ωB97M-V//ωB97X-D3(BJ) run on gas-phase dissociative electron attachment e⁻ + PdCpH → PdCp + H⁻ (remark: not checked against measurements; a structure keeps a stray imaginary mode) finished: thermodynamic threshold energy at 0 K = 1.57 eV
CCSD(T)//ωB97X-D3(BJ) run on gas-phase ion-pair formation e⁻ + Co(EtCp)H → Co(EtCp)⁺ + H⁻ + e⁻ (remark: not checked against measurements) finished: thermodynamic threshold energy at 0 K = 8.86 eV
PBE0-D3(BJ)//ωB97X-D3(BJ) run on gas-phase dissociative ionization e⁻ + SeMe(OSiMe3) → Se(OSiMe3)⁺ + CH3 + 2 e⁻ (remark: not checked against measurements) finished: thermodynamic threshold energy at 0 K = 10.50 eV
PBE0-D3(BJ)//ωB97X-D3(BJ) run on the gas-phase dissociative electron attachment e⁻ + ZrF4(NCMe) → ZrF3(NCMe)⁻ + F, NCMe: acetonitrile (remark: not checked against measurements) finished: thermodynamic threshold energy at 0 K = 4.00 eV
CCSD(T)//ωB97X-D3(BJ) run on ionizing electron–W(CO)4 collision producing W(CO)3 + CO⁺ + 2e in the gas phase (remark: not checked against measurements) finished: thermodynamic threshold energy at 0 K = 15.78 eV
CCSD(T)//ωB97X-D3(BJ) run on dissociative ionization of gaseous CrOF4 into CrF4 + O⁺ + 2 e⁻ by electron impact (remark: not checked against measurements; some of this molecule's thresholds have a large triples correction) finished: thermodynamic threshold energy at 0 K = 15.69 eV
CCSD(T)//ωB97X-D3(BJ) run on gas-phase dissociative electron attachment e⁻ + AgCl(PMe3) → Ag(PMe3)⁻ (as loosely held pieces) + Cl (remark: not checked against measurements) finished: thermodynamic threshold energy at 0 K = 3.48 eV
PBE0-D3(BJ)//ωB97X-D3(BJ) run on gas-phase dissociative ionization e⁻ + Sc(tBu)Cl2 → Sc(tBu)Cl⁺ + Cl + 2 e⁻ (remark: not checked against measurements) finished: thermodynamic threshold energy at 0 K = 11.03 eV
ωB97M-V//ωB97X-D3(BJ) run on gas-phase dissociative ionization e⁻ + GeMe3(dmp) → GeMe2(dmp) + CH3⁺ + 2 e⁻, dmp: 3-dimethylaminopropyl (remark: not checked against measurements) finished: thermodynamic threshold energy at 0 K = 13.14 eV
PBE0-D3(BJ)//ωB97X-D3(BJ) run on the gas-phase dissociative electron attachment e⁻ + Zr(vinyl)(NMe2)3 → Zr(vinyl)(NMe2)2⁻ + NMe2 (remark: not checked against measurements) finished: thermodynamic threshold energy at 0 K = 3.55 eV
B2GP-PLYP-D3(BJ)//ωB97X-D3(BJ) run on gas-phase ion-pair formation e⁻ + Cu(acac)(NMe3) → Cu(acac)⁻ + NMe3⁺ + e⁻, acac: acetylacetonato (remark: not checked against measurements) finished: thermodynamic threshold energy at 0 K = 8.82 eV
B2GP-PLYP-D3(BJ)//ωB97X-D3(BJ) run on gas-phase dissociative ionization e⁻ + Ti(GeH3)(NMe2)3 → Ti(NMe2)3 + GeH3⁺ + 2 e⁻ (remark: not checked against measurements) finished: thermodynamic threshold energy at 0 K = 10.74 eV